One impact of a neutral 25 eV H atom on amorphous SiO2 with 4.1 Si-CH3 per nm² (incident along the normal, aimed at a point 0.1 Å from the highest Si atom, on a line that passes 1.28 Å from H 1.7 Å above the top and 1.40 Å from C 0.8 Å above the top, slab at 0 K) was studied in r2SCAN molecular dynamics (remark: the pseudopotentials make the closest collision's repulsion too low; one trajectory, not a mean; a learned potential made the glass), where its kinetic energy of the atoms that stay (at the run's end, after 82 fs) equals 1.29 eV, its gain in potential energy (at the run's end, after 82 fs) equals 1.58 eV and its energy carried off by the damping that stands for the surrounding solid (at the run's end, after 82 fs) equals 0.02 eV.
One impact of a neutral 50 eV Ar atom on GaN(0001) with θ(Cl) = 3/4 ML, 1 ML being one per top Ga (at normal incidence, aiming point 0.1 Å from the highest-lying atom (Cl), impact line 0.13 Å from Cl 2.1 Å higher than the top and 0.40 Å from Ga at the top, slab temperature 0 K) was studied in r2SCAN molecular dynamics (remark: one trajectory, not a mean), where its kinetic energy of the atoms that stay (at the run's end, after 475 fs) equals 13.01 eV, its gain in potential energy (at the run's end, after 475 fs) equals 20.34 eV and its energy carried off by the damping that stands for the surrounding solid (at the run's end, after 475 fs) equals 13.26 eV.
One impact of a neutral 50 eV Kr atom on pristine monoclinic HfO2(-111) (perpendicular impact, aimed 0.80 Å laterally from an O atom lying 1.2 Å beneath the top and 1.59 Å from a Hf atom 1.2 Å beneath the top, 0 K slab) was studied in r2SCAN molecular dynamics (remark: one trajectory, not a mean), where its kinetic energy of the atoms that stay (at the run's end, after 561 fs) equals 9.92 eV, its gain in potential energy (at the run's end, after 561 fs) equals 15.04 eV and its energy carried off by the damping that stands for the surrounding solid (at the run's end, after 561 fs) equals 23.69 eV.
One impact of a neutral 25 eV F atom on clean (100) surface of silicon with buckled dimers in a p(2×2) arrangement (impacting along the normal, in-plane distances 1.79 Å from the uppermost Si and 0.84 Å from an Si 1.4 Å below the top, at 0 K) was studied in r2SCAN molecular dynamics (remark: one trajectory, not a mean), where its kinetic energy of the atoms that stay (at the run's end, after 581 fs) equals 8.02 eV, its gain in potential energy (at the run's end, after 581 fs) equals 4.93 eV and its energy carried off by the damping that stands for the surrounding solid (at the run's end, after 581 fs) equals 11.89 eV.
Within r2SCAN molecular dynamics, one impact of a neutral 25 eV Ar atom on uncovered Mo(110) substrate (incident perpendicular to a 0 K slab, targeted 0.1 Å from the uppermost Mo atom, undeflected path passing 0.10 Å from a top Mo atom and 1.47 Å from one 2.1 Å below the top) (remark: one trajectory, not a mean) is found to have a kinetic energy of the atoms that stay (at the run's end, after 367 fs) of 4.45 eV, a gain in potential energy (at the run's end, after 367 fs) of 8.70 eV and an energy carried off by the damping that stands for the surrounding solid (at the run's end, after 367 fs) of 5.66 eV.
One impact of a neutral 35 eV Ar atom on freestanding monolayer h-BN (incident along the normal, aimed at a point 0.1 Å from the middle of the widest gap between the top atoms, on a line that passes 1.35 Å from N at the top and 1.38 Å from B at the top, slab at 0 K) was studied in r2SCAN molecular dynamics (remark: one trajectory, not a mean), where its kinetic energy of the atoms that stay (at the run's end, after 194 fs) equals 13.11 eV, its gain in potential energy (at the run's end, after 194 fs) equals 17.54 eV and its energy carried off by the damping that stands for the surrounding solid (at the run's end, after 194 fs) equals 2.40 eV.
One impact of a neutral 50 eV Ar atom on β-Si3N4(0001) terminated by 6.0 NH2 and 6.0 NH per nm², dosed with 5.3 HCl per nm² (normal incidence, aimed 0.1 Å from the highest Si atom, on a line passing 1.22 Å from an H 4.1 Å above the top and 0.33 Å from an H 3.1 Å above the top, slab at 0 K) was studied in r2SCAN molecular dynamics (remark: the total energy wasn't well conserved; one trajectory, not a mean), where its kinetic energy of the atoms that stay (at the run's end, after 392 fs) equals 13.63 eV, its gain in potential energy (at the run's end, after 392 fs) equals 13.19 eV and its energy carried off by the damping that stands for the surrounding solid (at the run's end, after 392 fs) equals 18.87 eV.